Simulation summary

crystal  symmetry  functional  remark  energy relative to the composition-weighted average of MgCdHg2Te4 and MgCdHg2Se4 in their P4mm forms [meV/atom]
Mg2Cd2Hg4TeSe7  I4mm  DFT (r2SCAN)  doubtful: the cell and its end members may not have kept one structure  28.87